DFT results

DFT-HSE06 run on O_i near the interfaces of HfO2 with a SiO2 interlayer on Si(001), 0.1 Å into the amorphous SiO2 from interface 2, the first interface of SiO2 with HfO2, bonded to 1 Hf + 1 O + 1 Si at charge 0, bonded to 1 Hf + 1 Si at charge -2, Fermi level at the VBM of Si, against O2 molecules (remark: one site in one model; not checked against measurements) finished: E_form(q = 0) = 1.06 eV
optB88-vdW//rev-vdW-DF2 run on SiH2Cl on nickel-terminated δ-Ni2Si(100) (axes b < a < c) with a pre-existing silicon coverage of 13.4 atoms per nm², cell cross-section 1.05 nm^2 (remark: the same calculation in rev-vdW-DF2 missed its lab check on clean surfaces; the surface itself rearranges) finished: E_form (ref. SiH4(g), HCl(g), H2(g)) = -1.81 eV, adsorption energy relative to that on the clean surface (positive = destabilized) = 0.70 eV
optB88-vdW//rev-vdW-DF2 run on SiH3SiH2SiH2 adsorbed on Ni/Si-terminated NiSi(111) precovered with 6.9 Cl per nm², 1.16 nm² cell (remark: the same calculation in rev-vdW-DF2 missed its lab check on clean surfaces) finished: energy of formation from SiH4(g) and H2(g) = -0.54 eV, adsorption energy relative to that on the clean surface (positive = destabilized) = 0.46 eV
optB88-vdW//rev-vdW-DF2 run on CH3N(CH3)CH2CHN(CH3)CH3* on Al-terminated NiAl(100) (remark: the same calculation in rev-vdW-DF2 missed its lab check) finished: E_form (ref. CH4(g), NH3(g), H2(g)) = 3.71 eV
DFT-r2SCAN run on interstitial oxygen near the interface between amorphous HfO2 and the underlying amorphous InGaZnO4, located 5.5 Å inside the amorphous HfO2 layer from interface 2, coordinated by 2 Hf + 1 O at charge +2 and by 3 Hf at charge -2, Fermi level set to the amorphous InGaZnO4 VBM, chemical potential from the O2 molecule (remark: one site in one model; not converged with the cell's size; not checked against measurements) finished: E_form(q = -2) = 2.97 eV
RPBE//rev-vdW-DF2 run on atomic Si adsorbed on Si-terminated IrSi(011) (axes b < a < c) precovered with 12.7 Si per nm², 1.57 nm² cell (remark: the same calculation in rev-vdW-DF2 missed its lab check on clean surfaces; the surface itself rearranges) finished: energy of formation from SiH4(g) and H2(g) = -0.09 eV, adsorption energy relative to that on the clean surface (positive = destabilized) = 0.43 eV
DFT-HSE06 run on H interstitial at the SiO2/Si0.75Ge0.25(110) interface (Si0.75Ge0.25 strained to Si), 0.2 Å into the Si0.75Ge0.25 from interface 1, bonded to 1 Si at charge +1, bonded to 1 Si at charge -1, Fermi level at the VBM of Si0.75Ge0.25, against H2 molecules (remark: one site in one model; its rebonding leaves an atom further out short of a bond; its depth differs with its charge; not checked against measurements) finished: E_form(q = -1) = 1.82 eV
HISS run on nitrogen substituting for oxygen in amorphous gallium zinc oxide with Ga:Zn = 1:2, site: O, original coordination: 2 Ga (1.86, 1.88 Å) + 1 Zn (1.96 Å), Fermi level: CBM, reference states: ½N2 and ½O2 (remark: a learned potential made the glass; not checked against measurements, and a related check on crystals missed; a single hole may be bound too weakly; one site in one model) finished: E_form, charge state 0 = 4.51 eV
r2SCAN+rVV10//rev-vdW-DF2 run on SiH2CH3 adsorbed on Si-terminated PtSi(011) (axes b < a < c) precovered with 3.8 CH2CHCH2 per nm², cell cross-section 1.58 nm^2 (remark: the same calculation in rev-vdW-DF2 missed its lab check on clean surfaces) finished: E_form (ref. CH4(g), SiH4(g), H2(g)) = -0.29 eV, adsorption energy relative to that on the clean surface (positive = destabilized) = 0.63 eV
DD-PBE0 run on chlorine substituting for oxygen in amorphous indium zinc oxide with In:Zn = 1:5, averaged over sites, Fermi level at E_C, chemical potentials from ½Cl2 and ½O2 (remark: a learned potential made the glass; not checked against measurements; some sites trap no further electrons) finished: E_form, charge state +1 = 1.39 eV
DFT-HSE06 run on C vacancy near the interface of nitrided SiO2 on the polar faces of 4H-SiC, 0.8 Å into the 4H-SiC from interface 2, the C face, (000-1), of 4H-SiC against nitrided SiO2, at a site bonded to 1 O + 3 Si, Fermi level at the VBM of 4H-SiC, against graphite (remark: one site in one model; the defect moves or rebonds away from this site; not checked against measurements) finished: E_form(q = +2) = -1.18 eV
RPBE//rev-vdW-DF2 run on CCHCHC* on O-precovered Rh(211), 16.9 O nm⁻², cell cross-section 1.07 nm^2 (remark: the same calculation in rev-vdW-DF2 missed its lab check on clean surfaces; the surface itself rearranges; the layer rearranges into a higher form than its reference, and a lower one may exist; an adsorbed state may be short-lived; the layer has a lower arrangement that the search missed; may include a further rebuilding of the surface; the layer is metastable) finished: energy of formation from CH4(g) and H2(g) = 7.87 eV, adsorption energy relative to that on the clean surface (positive = destabilized) = 2.59 eV